DFT results

DFT (PBE) run on W₃MoO₁₂ (R-3) finished: unit-cell edge length a = 10.83 angstrom, unit-cell edge length c = 6.634 angstrom, density = 6.201 g cm⁻³, avg. NN distance rNN = 1.913 angstrom
DFT (PBE) run on LuMnSi₂ (Pnma) finished: unit-cell edge length a = 6.509 angstrom, unit cell dimension b = 6.080 angstrom, unit-cell edge length c = 6.403 angstrom